Au2GaAlSe4 (I-42m) by PBEsol -> lowest optical phonon frequency at Γ (imaginary shown as negative) -29.12 1/cm
N2S6V (R3), +0.75% biaxial strain in the (0001) plane by HISS -> calculated energy band gap 0.0 eV
Al2InN7Y4 (R3m) by r²SCAN -> calculated minimum vertical band gap 1.836 eV
AlPt2Rh (P4/mmm) by PBEsol (remark: without LO-TO splitting) -> top zone-centre optical mode 244 1/cm
GaMg4NbO8 (F-43m) by TPSSh -> calculated energy band gap 4.6 eV
Cu3Al (P63/mmc) by r²SCAN -> ρ(300 K) 4 μΩ-cm
O4SnZr (Cmmm), at 2 GPa by GW (G0W0 from PBE) -> calculated minimum vertical band gap 3.888 eV
ScGa3Al2N6 (P-4m2) by r²SCAN -> a-axis length 3.199 Å, unit cell dimension c 13.56 Å, mass per unit volume 4.692 g/cc, average nearest-neighbour interatomic distance 1.940 Å